First-principles data

r²SCAN run on GeSi5C2 [Pmm2], +3.6% axial strain along [100] at fixed cross-section (remark: without LO-TO splitting) finished: highest phonon wavenumber at q = 0 (without LO–TO splitting) = 646 cm⁻¹
r²SCAN run on Al5AsSb4 [Cm] (remark: without LO-TO splitting) finished: highest phonon wavenumber at q = 0 (without LO–TO splitting) = 340 cm⁻¹